According to r2SCAN+rVV10, a surface Ti atom (bonded to 5 O, and to Cl of the adsorbate; 0.7 Å below the adsorbate-free surface's top heavy atom; one of 2 alike) beside intact adsorbed AlCl3 on bare anatase TiO2(101) (coverage 0.86 per nm²) has a minimum Ti–O bond length of 1.82 Å, a longest Ti–O bond length of 2.07 Å and a surface–adsorbate Ti–Cl bond length of 2.68 Å.